According to MACE-MPA-0 (machine-learned potential), ScInO3 [R3c] (+1% biaxial strain in the (10-10) plane, other dimensions held) has a ΔE vs. the undeformed cell of 2.750 meV/atom and an average in-plane normal stress (+ tensile, − compressive) of 3.414 GPa. According to SevenNet-l3i5 (machine-learned potential), Cd3 Mg1 O8 Sn2 [Pm, monoclinic] (biaxial ε$_∥$ = +2%, (100) plane) has a ΔE vs. the undeformed cell of 6.374 meV/atom and an average in-plane normal stress (+ tensile, − compressive) of 3.861 GPa. At the PET-MAD-S 1.6 (machine-learned potential) level, Al1 B3 N4 [Pm, monoclinic] (under +5.4% shear between [100] and [010]) shows a ΔE vs. the undeformed cell of 15.82 meV/atom and a τ of 12.13 GPa. At the r2SCAN level, C15 MgZn$_2$ (biaxial ε$_∥$ = -3%, (001) plane) (remark: doubtful) shows a ΔE vs. the undeformed cell of 16.47 meV/atom. According to SevenNet-0 (machine-learned potential), Ge2 Hf1 Si2 Ti1 [C2, monoclinic] (uniaxial strain ∥ [001]: -0.8%) has a ΔE vs. the undeformed cell of 0.577 meV/atom and a uniaxial stress (tension positive) of -1.438 GPa. According to MACE-MPA-0+D3(BJ) (machine-learned potential), WMo2S6 [Cm] (+0.75% uniaxial strain along [010]) has a ΔE vs. the undeformed cell of 0.838 meV/atom and a uniaxial stress (tension positive) of 2.023 GPa. At the r2SCAN+D3(BJ) level, Mg2 Pb1 [Fm$\bar{3}$m, cubic] (uniaxial strain ∥ [110]: +1%) shows a ΔE vs. the undeformed cell of 0.617 meV/atom and a uniaxial stress (tension positive) of 0.716 GPa. At the CHGNet 0.3.0+D3(BJ) (machine-learned potential) level, monoclinic GaAlO3 [C2/m] (+0.8% uniaxial strain along [100]) shows a ΔE vs. the undeformed cell of 0.194 meV/atom and a uniaxial stress (tension positive) of 0.795 GPa. According to SevenNet-0+D3(BJ) (machine-learned potential), Ga2 In1 O6 Sc1 [Cm, monoclinic] (biaxial ε$_∥$ = +2%, (001) plane) has a ΔE vs. the undeformed cell of 5.853 meV/atom and an average in-plane normal stress (+ tensile, − compressive) of 3.908 GPa. At the PET-OMat-S (machine-learned potential) level, Al3 As2 Ga1 P2 [Pm, monoclinic] (biaxial ε$_∥$ = -1%, (001) plane) shows a ΔE vs. the undeformed cell of 2.146 meV/atom and an average in-plane normal stress (+ tensile, − compressive) of -1.567 GPa. According to r2SCAN, ordered Ge$_{2.5}$Si$_{0.5}$N$_4$ [I$\bar{4}$, tetragonal] (under +4.5% shear between [100] and [001]) has a ΔE vs. the undeformed cell of 11.88 meV/atom and a τ of 7.714 GPa. At the rigid-ion Morse (force field) level, NiAs-type BaO [P6$_3$/mmc, hexagonal] (uniaxial strain ∥ [1$\bar{1}$00]: -1.6%) shows a ΔE vs. the undeformed cell of 0.816 meV/atom and a uniaxial stress (tension positive) of -0.758 GPa.